When neutral Se_{Pt} in a sheet of PtSe2 (platinum diselenide) (36-atom host supercell) is calculated with HSE, the ionization energy is 5.84 eV.

When neutral Zn_{Pd} (site 2 of 2) in ordered Pd3Zn0.5Hg0.5 (space group P-6m2) (24-atom host supercell) is calculated with DFT-LDA (remark: doubtful), the density of states within about 0.4 eV of the Fermi level is 0.705 states/eV per atom.

When MoSeTe (space group R3m) is calculated with DFT-LDA, the mean electron effective mass is 0.55 m_e.

When Li4SiGeO6 (space group Cm) is calculated with GGA-PBEsol, the static dielectric constant is 6.5.

When the (001) face of Ba2HfO4 (space group I4/mmm) (20.4 Å thick) is calculated with MS2, the ionization energy is 3.71 eV.

When BiLi2NbO6 (space group R-3) is calculated with MACE-MPA-0 (machine-learned potential), the volume is 11.9 Å³/atom.

We ran MACE-MPA-0 (machine-learned potential) on CdMgS4Zn2 (space group R3m) and found that its bulk modulus is 60 GPa.

When the (010) surface of FeNiB2 (space group Pmn21) (15.3 Å film) is calculated with GGA-PBEsol (remark: doubtful), the density of states within about 0.2 eV of the Fermi level is 0.541 states/eV per atom.